{"formula": "tetragonal (P42/nmc) Hf0.5Zr0.5O2 with uncompensated O vacancies on 1.56% of the O sites", "case": "in-plane lattice fixed to the polar phase's (001) plane at 0% biaxial strain, most stable orientation of this phase, one Hf16Zr16O63 special quasirandom structure", "xc": "PBEsol", "remark": "not checked against measurements", "pseudocubic short-axis length [Å]": 5.034, "intermediate pseudocubic lattice constant [Å]": 5.050, "longest pseudocubic lattice parameter [Å]": 5.241}
{"formula": "polar orthorhombic (Pca21) ZrO2 with Gd on 6.25% of the cation sites and compensating vacancies on 1.56% of the O sites", "case": "in-plane lattice fixed to the polar phase's (001) plane at -3% biaxial strain, most stable orientation of this phase, one Zr30Gd2O63 special quasirandom structure", "xc": "PBEsol", "remark": "not checked against measurements", "pseudocubic short-axis length [Å]": 4.924, "intermediate pseudocubic lattice constant [Å]": 5.104, "longest pseudocubic lattice parameter [Å]": 5.334}
{"formula": "ZrO2, tetragonal, S.G. P42/nmc, 3.12% of cation sites occupied by Ce", "case": "stress-free, Zr31CeO64 SQS supercell, one configuration", "xc": "PBEsol", "pseudocubic short-axis length [Å]": 5.080, "intermediate pseudocubic lattice constant [Å]": 5.080, "longest pseudocubic lattice parameter [Å]": 5.185}
{"formula": "monoclinic (P21/c) ZrO2 with La on 3.12% of the cation sites, Ga on 3.12% of the cation sites and compensating vacancies on 1.56% of the O sites", "case": "stress-free, one quasi-random Zr30LaGaO63 cell", "xc": "r²SCAN", "remark": "not checked against measurements", "pseudocubic short-axis length [Å]": 5.160, "intermediate pseudocubic lattice constant [Å]": 5.217, "longest pseudocubic lattice parameter [Å]": 5.348}